According to EAM (force field), CoNi₂Pd [R3m] has a Hill shear modulus of 53.22 GPa, an aggregate Young's modulus Y (VRH) of 142.8 GPa, a C11 of 244.2 GPa, a C12 of 131.5 GPa, a C13 of 93.67 GPa and a C33 of 234.8 GPa.
At the DFT-PBEsol level, 15R-silicon carbide [R3m] ((112̄0) in-plane biaxial strain of +1.6%) shows a minimum optical phonon frequency ω_min at the Γ point (imaginary modes negative) of 159.5 cm-1.
At the r2SCAN+D3(BJ) level, MgSnO3 [P21/m] shows a shortest O nearest-neighbour distance of 1.937 Å and a d_max from O to its first coordination shell of 2.192 Å.
According to MS2, AsCsZn [P6₃/mmc] has a formation energy per atom of -0.41 eV atom⁻¹.
According to DFT-r2SCAN, Cu₃Ge₂SiY₃ [P6̄2m] has a density of states N(E) averaged over approximately E_F ± 0.2 eV of 0.115 states/eV per atom.
According to DFT-HSE06, B₃N₂P [I4̄m2] (uniaxial [110] strain of -2.4%) has a calculated smallest direct gap of 2.522 eV.
At the DFT-r2SCAN level, Al₂N₃Sc [I4̄m2] (uniaxial [100] strain of -0.75%) shows a minimum optical phonon frequency ω_min at the Γ point (imaginary modes negative) of 211.2 cm-1, an average lattice thermal conductivity at 300 K of 99.32 W/(m K), a lattice thermal conductivity perpendicular to the c axis at 300 K of 123.1 W/(m K) and a lattice thermal conductivity (κ_xx + κ_yy + κ_zz)/3 at 300 K with one isotope per element of 99.40 W/(m K).
According to DFT-r2SCAN, AgCuF₈Sr₂ [Fmmm] has an average bond length from Cu to its 4 closest atoms of 1.910 Å.
According to SevenNet-0 (machine-learned potential), Mo₂Ru₄Si₅Ti [I4/mmm] has a Hill shear modulus of 61.45 GPa, an aggregate Young's modulus Y (VRH) of 170.3 GPa, a frequency of the highest optical mode at Γ in the computed cell of 330.4 cm-1, an E_mix (ref. Ti₃MoRu₂ and Si₃MoRu₂, both P4/mmm) of -79.35 meV per atom, a Poisson's ratio (Hill) of 0.385 and a longitudinal sound speed in the polycrystalline material of 6.348 km/s.
At the DFT-r2SCAN level, Ag₄Au₄SSe₃ [Cm] (remark: doubtful: the cell and its end members may not have kept one structure) shows an E_mix (ref. AgAuS and AgAuSe, both P21/m) of 3.416 meV per atom.
According to PET-MAD-S 1.6 (machine-learned potential), Ag₂SeTe₃Y₂ [Cm] has a transverse elastic wave velocity in the polycrystal of 1.898 km/s and a Debye temperature (elastic) of 206.5 K.
According to DFT-PBEsol, LaMg₄Y [F4̄3m] ((110) in-plane biaxial strain of -4.5%) has a density of states N(E) averaged over approximately E_F ± 0.2 eV of 0.978 states/eV per atom, an energy relative to the unstrained structure of 27.29 meV per atom and a half-trace of the in-plane stress tensor (compression negative) of -3.902 GPa.
At the DFT-PBEsol level, CsAu2F3 [Immm] shows a calculated E_g of 0.00 eV.
According to DFT-r2SCAN, Al₂InP₃ [I4̄m2] (uniaxial [001] strain of +2%) (remark: without LO-TO splitting) has a highest phonon wavenumber at q = 0 (without LO–TO splitting) of 441 cm-1.
According to AM05, C₂Nb₃ [P4/mbm] has a density of states N(E) averaged over approximately E_F ± 0.4 eV of 0.441 states/eV per atom.
At the optB88-vdW level, Hf₂MoS₆ [R3̄] shows a density of states N(E) averaged over approximately E_F ± 0.2 eV of 0.421 states/eV per atom, an electron spin polarization in an energy window around E_F of 87.46 % and a maximum local spin moment of 1.474 Bohr magnetons.
At the DFT-HSE06 level, Al₄As₂NSb [I4̄] (in the Ga₄NAs₂Sb lattice) shows a calculated smallest direct gap of 0.823 eV.
At the MACE-MPA-0 (machine-learned potential) level, CaVZnF6 [P312] (+3.6% biaxial strain in the (0001) plane) shows an energy relative to the unstrained structure of 10.69 meV per atom and a half-trace of the in-plane stress tensor (compression negative) of 3.631 GPa.
At the DFT-r2SCAN level, B₂Nb₄SSn [P6̄m2] shows a minimum optical phonon frequency ω_min at the Γ point (imaginary modes negative) of 91.37 cm-1.
According to AM05, PPtSr [P6̄m2] has a formation energy per atom of -1.08 eV atom⁻¹.
According to vdW-DF-cx, Rb2ZnF6 [Fm-3m] (remark: doubtful: a missing or small moment may come from starting with too little spin, or none) has a density of states N(E) averaged over approximately E_F ± 0.2 eV of 1.344 states/eV per atom.
At the DFT-r2SCAN level, ZnHgPb2O6 [R3] shows an a of 5.607 Å, a c lattice constant of 14.63 Å, a crystallographic density D_x of 9.709 g/cc and a mean nearest-neighbor separation of 2.119 Å.
According to optB88-vdW, IrPt₁₀Rh [I4/mmm] has a density of states N(E) averaged over approximately E_F ± 0.4 eV of 1.558 states/eV per atom.
According to PBEsol+DMFT, Cl₆Mo [P3̄1m] (pressure: 2 GPa) has a largest persistent d-electron local moment in the paramagnet of 0.000 Bohr magnetons and a largest instantaneous d-shell magnetic moment of 1.700 Bohr magnetons.
At the DD-PBE0 level, Br₃Cd [C2] shows a calculated E_g of 4.44 eV.
At the PET-OMat-S (machine-learned potential) level, BaINSr [P6̄m2] shows a C44 of 18.77 GPa, a Poisson's ratio (Hill) of 0.270, a longitudinal sound speed in the polycrystalline material of 3.562 km/s, a transverse elastic wave velocity in the polycrystal of 1.998 km/s and a Debye temperature (elastic) of 212.9 K.
According to DFT-HSE06, BaCaFeS₆Sr [F4̄3m] has a formation energy per atom of -1.13 eV atom⁻¹.
At the MACE-MPA-0 (machine-learned potential) level, Ga₂SbSe [P4/mmm] shows a volume per atom of 22.5 A^3/atom.
At the DFT-r2SCAN level, Al₅InN₆ [R3] shows a calculated smallest direct gap of 3.525 eV.
According to PET-OMat-S (machine-learned potential), La2AgAuIn2Ga4 [C2] (+1.6% biaxial strain in the (001) plane, other dimensions held) has an energy relative to the unstrained structure of 5.696 meV per atom and a half-trace of the in-plane stress tensor (compression negative) of 2.410 GPa.
At the DFT (LDA) level, InMnNO [Pmc2₁] (in the MgInNO lattice) shows a magnetic moment of 1.21 μ_B/atom.
At the DFT-PBEsol level, In₂Na₂Se₃Te [C2] shows a formation energy per atom of -0.71 eV atom⁻¹.